Simulation summary

crystal	space group	method	remark	Al₄GeO₈–Sc₄GeO₈ mixing energy (C2/m endmembers as reference) [meV atom⁻¹]
Sc₂Al₂GeO₈	C2/m, monoclinic	rigid-ion Morse (force field)	doubtful: the cell and its end members may not have kept one structure	109.8